According to PBEsol, a (101)-oriented surface of Ti5ZnSb2 [I4/mcm] (9.2 Å thick film) has an electronic density of states near the Fermi level (within about 0.2 eV) of 1.204 states/eV per atom.

According to vdW-DF-C09, a (110)-oriented surface of CaZr4Zn5 [P4/mmm] (7.1 Å thick film) has an electronic density of states near the Fermi level (within about 0.2 eV) of 1.031 states/eV per atom.

At the TM level, TaWMo2 [Imm2] shows an electronic density of states near the Fermi level (within about 0.2 eV) of 0.428 states/eV per atom and a mean Fermi velocity ⟨vF⟩ of 7.311 10⁵ m/s.

At the r2SCAN+SOC level, a (101)-oriented surface of Ti2Ta2NbRu5 [P4/mmm] (12.0 Å thick film) shows an electronic density of states near the Fermi level (within about 0.2 eV) of 0.672 states/eV per atom.